Task: estimate the r²SCAN result for the scandium rhodium silicide ScRhSi in Pnma.
Answer: shear modulus G 82 GPa and Young's modulus 210 GPa

Q: What does r²SCAN give for KBeSb in P-6m2?
A: The D_calc is 3.39 g/cc, the energy above the lowest-energy combination of other phases is 28 meV atom⁻¹ and the cohesive energy Ec is 2.76 eV/atom.

Q: What does r²SCANh give for GaSbO4 in I41md?
A: The formation energy is -1.81 eV/atom.

Q: What does PBE give for the cesium sodium telluride CsNaTe in P4/nmm?
A: The mean atomic volume is 41.4 Å³ per atom.